Simulation summary

attack of H₃PO₄ on SiF₃-OAl(OH)₂(H₂O) (a cluster representing aluminum silicate) that breaks the Si–O bond in water, 3 additional explicit H₂O, etchant at 1 mol L⁻¹, associative reaction path by PBE0-D3(BJ)/SMD//B3LYP-D4 (remark: this method missed its lab check; includes the metal's uptake of water; the metal may hold too few waters; forms with a further bridge, which can be much lower, were left out) -> ΔG of the reactant complex vs. separated reactants (25 °C) -20.4 kJ mol⁻¹, relative Gibbs energy of TS1 (Si-O bond forming and H transfer, 25 °C, separated reactants taken as zero) 9.0 kJ mol⁻¹, G(first intermediate, adduct) − G(separated reactants) at 25 °C -21.9 kJ mol⁻¹, ΔG(TS2, 2 H transfers) vs. separated reactants at 25 °C 10.9 kJ mol⁻¹, ΔG(IM2) relative to isolated reactants (adduct, T = 25 °C) -1.0 kJ mol⁻¹, free energy of the Si–O bond-forming transition state TS3 relative to the isolated reactants at 25 °C 6.7 kJ mol⁻¹
amorphous In-Ga-Zn-O (In:Ga:Zn = 2:3:1), O atom (neighbours Ga at 1.83 Å (which has 4 O), Ga at 1.92 Å (5 O), In at 2.40 Å (6 O)), defect-free, melt-quenched sample 4 by LAK ΔSCF on r²SCAN geometries (remark: not checked against measurements; a learned potential made the glass) -> O 1s core-level binding energy shift relative to the O average in the defect-free film -0.23 eV
RhSi (Pnma), free-standing 0.84 nm diameter [001] nanowire, 26 atoms per repeat, as Rh13Si13 by r2SCAN (remark: not checked against measurements; partly reconstructed from the ideal cut) -> E − E_bulk per atom at 0 K 0.878 eV atom⁻¹, energy relative to bulk, normalised to the nominal surface area (T = 0 K) 2.17 J/m^2
the gas-phase ion-pair formation e⁻ + CrO2(NEtMe)2 → CrO2(NEtMe)⁻ + NEtMe⁺ (rearranged) + e⁻ by ωB97M-V//ωB97X-D3(BJ) (remark: not checked against measurements; far from the other functionals; the double hybrid and the other functionals disagree) -> 0 K thermochemical threshold energy 5.11 eV